Computed values

BaF₂(111) [Fm3̄m] on top of RuAl(111) [Pm3̄m] by r2SCAN+rVV10 (remark: this method missed its lab check) => electronic permittivity of the film along the normal 2.30
C2/c Ta2O5(100) on Fm-3m Rh(111) by r2SCAN+rVV10 (remark: this method missed its lab check) => electronic permittivity of the film along the normal 5.13
SrTiO₃(110) [Pm3̄m] (distorted by relaxation) on top of IrO₂(100) [P4₂/mnm] by r2SCAN+rVV10 (remark: this method missed its lab check) => electronic permittivity of the film along the normal 5.51
Si₃N₄(101̄0) [P31c] on top of SrRuO₃(100) [Pnma] by r2SCAN+rVV10 (remark: this method missed its lab check) => electronic permittivity of the film along the normal 4.07
MgF₂(100) [P4₂/mnm] on top of single-layer MoS₂ by r2SCAN+rVV10 (remark: this method missed its lab check) => electronic permittivity of the film along the normal 1.96
R-3c Al2O3(01-12) on Im-3m W(100) by r2SCAN+rVV10 (remark: this method missed its lab check) => electronic permittivity of the film along the normal 3.11
ZrO₂(100) [Pca2₁] on top of Nb(100) [Im3̄m] by r2SCAN+rVV10 (remark: this method missed its lab check) => electronic permittivity of the film along the normal 4.90
La₂Zr₂O₇(110) [Fd3̄m] on top of Al(110) [Fm3̄m] by r2SCAN+rVV10 (remark: this method missed its lab check) => electronic permittivity of the film along the normal 4.49